First-principles data

With an optimally tuned hybrid with spin-orbit coupling, we obtain for KAgThS3 (No. 63) a calculated E_gap of 4.02 eV.